Simulation summary

ErCdGa(101̄0) surface in No. 189; r²SCAN; surface energy σ: 1.42 J/m²
KLaSiSe₄ in No. 4; r²SCAN; mass per unit volume: 4.15 g/cm³; signed distance to the hull of all other phases (positive above): -45 meV per atom; atomization energy per atom: 4.30 eV per atom
Ga₂GeTe in No. 122; DD-r2SCANH with spin-orbit coupling; computed band gap: 0.83 eV
SrVSe₃(101̄) surface in No. 4; r²SCAN (remark: perhaps lowered by a distortion); surface energy σ: 0.31 J/m²
Ta₂Sb₄O₁₁ in No. 2; r²SCAN; mass per unit volume: 6.78 g/cm³; signed distance to the hull of all other phases (positive above): 42 meV per atom; atomization energy per atom: 5.45 eV per atom
LiCaPd in No. 62; r²SCAN; net spin moment: 0.00 μB/atom
BeZnSi₂P₄ in No. 82; r2SCAN+rVV10; rigidity modulus: 67 GPa; Young modulus: 164 GPa
L12 NbRu3 in Pm-3m, (111) surface; r²SCAN; surface energy σ: 2.41 J/m²
CaAs₂O₆ in No. 162; HSE06; formation energy from the elements: -1.83 eV per atom
SrZnBi₂ in No. 139; r2SCAN+rVV10; average volume per atom: 29.3 Å^3/atom
AgSb₄Te₇ in No. 164; r2SCAN+rVV10 (remark: without scattering by electrons; metallic, and in good metals electrons carry most of the heat; the lattice part leaves out scattering by electrons, so may be too high); isotopically pure average lattice thermal conductivity at room temperature (r2SCAN, BTE): 1.25 W/(m K); max. principal κ_L (300 K, BTE, r2SCAN): 1.66 W/(m K)
ZrAgZn in No. 107; r²SCAN; formation energy from the elements: -0.13 eV per atom